DFT results

compound & space group & case & functional & work function [eV] \\
\hline
Sc2ZrNiAu2Al3 & - & (010) film, about 12 Å thick ({10-10} on the underlying hexagonal axes), with Ag for the outermost Au & LDA & 3.38 \\
Ti2N & P-31m & (10-11) surface, 12.9 Å film & vdW-DF2 & 3.48 \\
NiIr$_4$Mo$_5$ & No. 123 & (110)-oriented surface, 7.7 Å film & HSE06 & 4.63 \\
ZnAg$_2$La$_3$ & No. 123 & (110)-oriented surface, 10.6 Å film & HSE06 & 2.89 \\